Simulation summary

Calculations on the (110) surface of NbAu2Ag [P4/mmm] (8.1 Å film) with DFT (LDA) yield an electron work function of 4.7 eV.